Computed values

r2SCAN+rVV10 run on CuZrSbO5 [P1] (remark: the magnetic order is undecided) finished: magnetic moment = 0.00 μB per atom
r2SCAN+rVV10 run on TcClF₃ [P2₁, No. 4] finished: magnetic moment = 0.00 μB per atom
DFT-r2SCAN run on LiCr₄GaC₂ [Pmma, No. 51] finished: magnetic moment = 0.00 μB per atom
DFT-HSE06 run on InAl₄N₅ [I-4, No. 82] finished: magnetic moment = 0.00 μB per atom
DFT-r2SCAN run on CrGa2 [P4/mmm] finished: magnetic moment = 0.00 μB per atom
DFT-r2SCAN run on SrFeAsO [P2₁/m, No. 11] finished: magnetic moment = 0.00 μB per atom
DFT-HSE06 run on Ba₂MgIrO₆ [Fm-3m, No. 225] finished: magnetic moment = 0.00 μB per atom
DFT-r2SCAN run on Ag2CdGeO4 [P-1] finished: magnetic moment = 0.00 μB per atom
DFT-r2SCAN run on Ti6FeC7 [R-3] finished: magnetic moment = 0.00 μB per atom
r2SCAN+rVV10 run on Hf3P4 [Pm] finished: magnetic moment = 0.00 μB per atom
DFT-r2SCAN run on Mn₃TiN₃ [Pmmm, No. 47] finished: magnetic moment = 0.00 μB per atom
DFT-r2SCAN run on Sc₂Mn₃Si [P6₃/mmc, No. 194] finished: magnetic moment = 0.47 μB per atom
r2SCAN+rVV10 run on BiAlSe₂F₄ [C2/m, No. 12] finished: magnetic moment = 0.00 μB per atom
r2SCAN+rVV10 run on Pb₃O₂ [Cmme, No. 67] finished: magnetic moment = 0.00 μB per atom
DFT-r2SCAN run on Zr₂TaBC₂ [C2/m, No. 12] finished: magnetic moment = 0.00 μB per atom
DFT-r2SCAN run on RbSr₂AsI₂ [P6₃/mmc, No. 194] finished: magnetic moment = 0.00 μB per atom
r2SCAN+rVV10 run on NaFeSe₂ [P1, No. 1] finished: magnetic moment = 0.00 μB per atom
DFT-HSE06 run on NiCr₃O₆ [R3, No. 146] finished: magnetic moment = 0.00 μB per atom
r2SCAN+U run on CaNiMoO₄(O₂) [P2₁2₁2₁, No. 19] finished: magnetic moment = 0.00 μB per atom
r2SCAN+U run on Mn₂Cr₃O₁₀ [P4₂/mnm, No. 136] (remark: the magnetic order is undecided) finished: magnetic moment = 0.00 μB per atom
DFT-r2SCAN run on GaZr₂MoN₅ [P-1, No. 2] finished: magnetic moment = 0.00 μB per atom
r2SCAN+U run on BiCrGeO5 [Pbam] finished: magnetic moment = 0.00 μB per atom
r2SCAN+U run on CsVF₃ [P6₃/mmc, No. 194] finished: magnetic moment = 0.00 μB per atom
DFT-r2SCAN run on MoCoPt2 [Pmmn] finished: magnetic moment = 0.00 μB per atom